Task: estimate the r2SCAN+rVV10 result for perovskite-phase SrTiO3 with Ba occupying 4 of the Sr sites in 8 formula units (one quasi-random cell, (111) film clamped to the lattice of SrRuO3, space group Cc) (remark: not checked against measurements; for one orientation of the dopants).
Answer: energy cost of straining the stress-free cell 12.8 meV per formula unit, average in-plane stress (tensile positive) -3.6 GPa and biaxial misfit strain (+ tensile, − compressive) -1.03 %

Task: estimate the PBEsol result for perovskite NaTaO3 ((111) film at +2% biaxial strain, space group P21/c) (remark: not checked against measurements).
Answer: energy cost of straining the stress-free cell 33.8 meV per formula unit and average in-plane stress (tensile positive) 4.9 GPa